Calculated properties

| Compound | Case | Functional | Remark | Result |
|---|---|---|---|---|
| a-SiO2 (4.1 OH/nm²) | reaction O-[C4H12NSi]* + RuCp2 → O-Ru(C5H5)* + [C4H12NSi]C5H5 (RuCp2 = bis(cyclopentadienyl)ruthenium) at a full inhibitor layer of bis(dimethylamino)dimethylsilane (bound by SiMe2(NMe2)2 + H* → SiC4H12N* + C2H7N; 2.1 per nm²), less one molecule per cell,, supercell area of 1.45 nm² | optB88-vdW//r²SCAN+rVV10 | not checked against measurements; a higher saddle may lie on the way; from a constrained structure, not a true saddle; one patch of a glass that a learned potential made; the reference layer relaxed to a lower form; the slab has a lower form | E_TS − E(separated reactants) 2.69 eV; energy barrier with respect to the adsorbed state 3.64 eV |
| bare Ru(0001) surface | reaction Hf(NMe2)4 → Hf(NMe2)3* + NMe2* (Hf(NMe2)4 = tetrakis(dimethylamido)hafnium) at a full inhibitor layer of butanethiol (bound by BuSH → C4H9S* + ½ H2; 5.7 per nm²), supercell area of 1.57 nm² | r²SCAN+rVV10 | not checked against measurements; a surface atom is drawn up, over an unknown barrier; from a constrained structure, not a true saddle | E_TS − E(separated reactants) 6.46 eV; energy barrier with respect to the adsorbed state 7.04 eV; ΔE_TS = E_TS(with inhibitor) − E_TS(without inhibitor), best site on each surface 9.66 eV |
| bare W(110) surface | reaction Hf(OtBu)4 → C16H35HfO4* + H* (by C-H scission; Hf(OtBu)4 = tetrakis(tert-butoxo)hafnium) at a full inhibitor layer of butanal (bound by butanal → C4H7O* + ½ H2; 4.0 per nm²), supercell area of 1.48 nm² | r²SCAN+rVV10 | not checked against measurements | E_TS − E(separated reactants) 1.80 eV; energy barrier with respect to the adsorbed state 2.58 eV; ΔE_TS = E_TS(with inhibitor) − E_TS(without inhibitor), best site on each surface 4.71 eV; reaction energy to the adsorbed products, relative to the separated reactants 0.96 eV |
| amorphous Si3N4 surface with 4.3 NH2 nm⁻² and 4.3 NH nm⁻² | reaction Ru(dmbd)(CO)3 → Ru(dmbd)(CO)2* + CO (Ru(dmbd)(CO)3 = tricarbonyl(2,3-dimethylbutadiene)ruthenium) at a full inhibitor layer of butanal (bound by butanal → C4H8O*; 0.9 per nm²), supercell area of 1.16 nm² | ωB97M-V//r²SCAN+rVV10 | not checked against measurements; from a constrained structure, not a true saddle; its edge-sharing tetrahedra may be unusually reactive; one patch of a glass that a learned potential made; the constraint may raise the top; the slab has a lower form; the true top may be higher | E_TS − E(separated reactants) 0.91 eV; energy barrier with respect to the adsorbed state 1.77 eV; ΔE_TS = E_TS(with inhibitor) − E_TS(without inhibitor), best site on each surface -0.33 eV |
| a-Al2O3 (7.2 OH/nm²) | reaction O-[C3H9Si]* + Hf(NMe2)4 → O-Hf(NMe2)3* + [C3H9Si]NMe2 (Hf(NMe2)4 = tetrakis(dimethylamido)hafnium) at a full inhibitor layer of (dimethylamino)trimethylsilane (bound by SiMe3(NMe2) + H* → SiC3H9* + C2H7N; 2.7 per nm²), supercell area of 1.11 nm² | HSE06-D3(BJ)//r²SCAN+rVV10 | not checked against measurements; from a constrained structure, not a true saddle; one patch of a glass that a learned potential made; the slab has a lower form; the true top may be higher | E_TS − E(separated reactants) 1.58 eV; energy barrier with respect to the adsorbed state 2.44 eV |